DFT results

Compound & System & Method & Remark & Electron-impact TICS at 70 eV [Å²] & Electron-impact TICS at 100 eV [Å²] & Electron-impact TICS at 200 eV [Å²] & Electron-impact TICS at 500 eV [Å²] & Electron-impact TICS at 1000 eV [Å²] \\
\hline
gaseous SnH3Et & name: ethyltrihydridotin & binary-encounter-Bethe (BEB) theory on Hartree-Fock orbitals with an ωB97M-V threshold & not checked against measurements & 10.7 & 10.1 & 7.65 & 4.33 & 2.58 \\
gaseous Sb2 & name: diantimony & binary-encounter-Bethe (BEB) theory on Hartree-Fock orbitals with an ωB97M-V threshold & not checked against measurements & 10.5 & 9.17 & 6.29 & 3.30 & 1.91 \\
gaseous CHI3 & name: triiodomethane & binary-encounter-Bethe (BEB) theory on Hartree-Fock orbitals with an ωB97M-V threshold & not checked against measurements & 17.2 & 15.8 & 11.5 & 6.33 & 3.73 \\
gaseous PO(OH)2 & name: dihydroxooxophosphorus & binary-encounter-Bethe (BEB) theory on Hartree-Fock orbitals with an ωB97M-V threshold & not checked against measurements & 6.94 & 7.15 & 6.16 & 3.85 & 2.39 \\
gaseous SeO(OH) & name: hydroxooxoselenium & binary-encounter-Bethe (BEB) theory on Hartree-Fock orbitals with an ωB97M-V threshold & not checked against measurements & 6.22 & 6.27 & 5.23 & 3.20 & 1.97 \\
gaseous AlMe2(OiPr) & name: isopropoxodimethylaluminium (DMAI) & binary-encounter-Bethe (BEB) theory on Hartree-Fock orbitals with an ωB97M-V threshold & not checked against measurements & 18.0 & 17.6 & 14.0 & 8.18 & 4.95 \\
gaseous C6H5Br & name: bromobenzene & binary-encounter-Bethe (BEB) theory on Hartree-Fock orbitals with an ωB97M-V threshold & not checked against measurements & 15.9 & 15.4 & 12.0 & 6.99 & 4.22 \\
gaseous Si(NMe2)(OMe) & name: (dimethylamido)(methoxo)silicon & binary-encounter-Bethe (BEB) theory on Hartree-Fock orbitals with an ωB97M-V threshold & not checked against measurements & 15.0 & 14.6 & 11.6 & 6.85 & 4.16 \\
gaseous W(O)H & name: hydridooxotungsten & binary-encounter-Bethe (BEB) theory on Hartree-Fock orbitals with an ωB97M-V threshold & not checked against measurements; Hartree-Fock's electronic state may differ from DFT's & 6.66 & 6.51 & 5.28 & 3.17 & 1.94 \\
gaseous Y(SiH3)3 & name: tris(silyl)yttrium & binary-encounter-Bethe (BEB) theory on Hartree-Fock orbitals with an ωB97M-V threshold & not checked against measurements; Hartree-Fock's electronic state may differ from DFT's & 19.1 & 17.5 & 12.8 & 7.03 & 4.15 \\
gaseous WOBr2 & name: dibromooxotungsten & binary-encounter-Bethe (BEB) theory on Hartree-Fock orbitals with an ωB97M-V threshold & not checked against measurements; Hartree-Fock's electronic state may differ from DFT's; a ground state's spin is unsure & 12.7 & 12.3 & 9.64 & 5.63 & 3.41 \\
gaseous GeH2(AsH3) & name: (arsine)dihydridogermanium & binary-encounter-Bethe (BEB) theory on Hartree-Fock orbitals with an ωB97M-V threshold & not checked against measurements & 9.98 & 9.07 & 6.53 & 3.55 & 2.09 \\
gaseous Ge(vinyl)2 & name: divinylgermanium & binary-encounter-Bethe (BEB) theory on Hartree-Fock orbitals with an ωB97M-V threshold & not checked against measurements & 13.6 & 12.9 & 9.85 & 5.62 & 3.37 \\
gaseous FeS & name: iron monosulfide & binary-encounter-Bethe (BEB) theory on Hartree-Fock orbitals with an ωB97M-V threshold & not checked against measurements; Hartree-Fock's electronic state may differ from DFT's & 6.84 & 6.51 & 5.16 & 3.13 & 1.95 \\
gaseous Si(NH2)(OMe)3 & name: aminotrimethoxysilane & binary-encounter-Bethe (BEB) theory on Hartree-Fock orbitals with an ωB97M-V threshold & not checked against measurements & 17.1 & 17.2 & 14.3 & 8.66 & 5.32 \\
gaseous InH3(NCMe) & name: (acetonitrile)trihydridoindium & binary-encounter-Bethe (BEB) theory on Hartree-Fock orbitals with an ωB97M-V threshold & not checked against measurements & 11.4 & 11.1 & 8.96 & 5.41 & 3.33 \\
gaseous Te(NMe2)(OH) & name: (dimethylamido)(hydroxo)tellurium & binary-encounter-Bethe (BEB) theory on Hartree-Fock orbitals with an ωB97M-V threshold & not checked against measurements & 14.0 & 13.5 & 10.7 & 6.24 & 3.78 \\
gaseous Hf(GeH3)Cl3 & name: trichloro(germyl)hafnium & binary-encounter-Bethe (BEB) theory on Hartree-Fock orbitals with an ωB97M-V threshold & not checked against measurements; Hartree-Fock's electronic state may differ from DFT's & 16.9 & 16.1 & 12.4 & 7.08 & 4.24 \\
gaseous P4 & name: tetraphosphorus & binary-encounter-Bethe (BEB) theory on Hartree-Fock orbitals with an ωB97M-V threshold & not checked against measurements & 14.2 & 12.9 & 9.36 & 5.11 & 3.01 \\
gaseous GaMe2(tBu) & name: (tert-butyl)dimethylgallium & binary-encounter-Bethe (BEB) theory on Hartree-Fock orbitals with an ωB97M-V threshold & not checked against measurements & 19.8 & 19.3 & 15.4 & 9.14 & 5.61 \\
gaseous MoOCl3 & name: trichlorooxomolybdenum & binary-encounter-Bethe (BEB) theory on Hartree-Fock orbitals with an ωB97M-V threshold & not checked against measurements; Hartree-Fock's electronic state may differ from DFT's & 13.4 & 13.2 & 10.7 & 6.34 & 3.86 \\
gaseous SiMe3(NHSiMe3) & name: hexamethyldisilazane (HMDS) & binary-encounter-Bethe (BEB) theory on Hartree-Fock orbitals with an ωB97M-V threshold & not checked against measurements & 25.7 & 24.9 & 19.4 & 11.2 & 6.77 \\
gaseous AlCl(SH) & name: chloro(sulfanyl)aluminium & binary-encounter-Bethe (BEB) theory on Hartree-Fock orbitals with an ωB97M-V threshold & not checked against measurements & 10.2 & 9.46 & 7.01 & 3.90 & 2.31 \\
gaseous AuH & name: gold monohydride & binary-encounter-Bethe (BEB) theory on Hartree-Fock orbitals with an ωB97M-V threshold & not checked against measurements; Hartree-Fock's electronic state may differ from DFT's & 6.36 & 6.25 & 5.13 & 3.12 & 1.93 \\
gaseous GeMe3(OiPr) & name: isopropoxytrimethylgermane & binary-encounter-Bethe (BEB) theory on Hartree-Fock orbitals with an ωB97M-V threshold & not checked against measurements & 21.2 & 20.8 & 16.5 & 9.66 & 5.85 \\
gaseous Au(N2) & name: (dinitrogen)gold & binary-encounter-Bethe (BEB) theory on Hartree-Fock orbitals with an ωB97M-V threshold & not checked against measurements; Hartree-Fock's electronic state may differ from DFT's & 8.76 & 8.71 & 7.26 & 4.47 & 2.77 \\
gaseous SeMeCl & name: chloro(methyl)selenium & binary-encounter-Bethe (BEB) theory on Hartree-Fock orbitals with an ωB97M-V threshold & not checked against measurements & 10.2 & 9.69 & 7.38 & 4.18 & 2.50 \\
gaseous Et2O & name: diethyl ether & binary-encounter-Bethe (BEB) theory on Hartree-Fock orbitals with an ωB97M-V threshold & not checked against measurements & 12.3 & 12.1 & 9.84 & 5.85 & 3.56 \\
gaseous ZrCpBr3 & name: tribromo(cyclopentadienyl)zirconium & binary-encounter-Bethe (BEB) theory on Hartree-Fock orbitals with an ωB97M-V threshold & not checked against measurements; Hartree-Fock's electronic state may differ from DFT's & 25.3 & 24.2 & 18.7 & 10.7 & 6.45 \\
gaseous Te(OH)(OiPr) & name: hydroxo(isopropoxo)tellurium & binary-encounter-Bethe (BEB) theory on Hartree-Fock orbitals with an ωB97M-V threshold & not checked against measurements & 15.4 & 15.1 & 12.1 & 7.15 & 4.34 \\
gaseous SiCpH3 & name: (cyclopentadienyl)silane & binary-encounter-Bethe (BEB) theory on Hartree-Fock orbitals with an ωB97M-V threshold & not checked against measurements & 15.0 & 14.4 & 11.2 & 6.47 & 3.90 \\
gaseous SnCl3 & name: tin trichloride & binary-encounter-Bethe (BEB) theory on Hartree-Fock orbitals with an ωB97M-V threshold & not checked against measurements & 12.5 & 11.9 & 9.05 & 5.13 & 3.06 \\